A substitutional rhodium impurity at the zirconium site in monoclinic zirconia (P21/c) (charge -2, spin 1/2, about C1 symmetry, nucleus: O with 3 Zr at 2.04 to 2.20 Å, 4.63 Å from the atom with the most spin) was studied in r2SCAN on HSE06 geometries (remark: this charge is never the stable one; in a test radical the isotropic part was over 25% off the all-electron value), where its isotropic hyperfine interaction with the oxygen-17 nucleus equals -1.89 MHz and its ¹⁷O anisotropic hfi parameter (A∥ − a)/2 equals -0.78 MHz.

A substitutional scandium impurity at the hafnium site adjacent to an oxygen vacancy defect in o-hafnium oxide (Pca21) (charge +2, spin 1/2, on the O site with 3 Hf at a mean 2.10 Å, about C1 symmetry, nucleus: O with 3 Hf at 2.10 to 2.14 Å, 2.59 Å from the atom with the most spin) was studied in PBEsol on HSE06 geometries (remark: the electron may be partly the host's own), where its isotropic hyperfine interaction with the oxygen-17 nucleus equals -4.49 MHz, its ¹⁷O anisotropic hfi parameter (A∥ − a)/2 equals -9.38 MHz, its ¹⁷O NQCC equals 1.14 MHz and its spin-up minus spin-down electron count in the atom's Voronoi cell equals 0.058 electrons.

A substitutional nickel impurity at the aluminum site in α-alumina (R-3c) (charge -2, spin 1/2, about C1 symmetry, nucleus: O with 3 Al at 1.77 to 1.87 Å, 2.37 Å from the atom with the most spin) was studied in HSE06 hybrid DFT, where its isotropic hyperfine interaction with the oxygen-17 nucleus equals -0.19 MHz, its ¹⁷O anisotropic hfi parameter (A∥ − a)/2 equals -1.28 MHz, its ¹⁷O NQCC equals 3.11 MHz, its ηQ equals 0.56, its spin-up minus spin-down electron count in the atom's Voronoi cell equals 0.001 electrons and its PAW-sphere p spin population of the atom equals 0.002 electrons.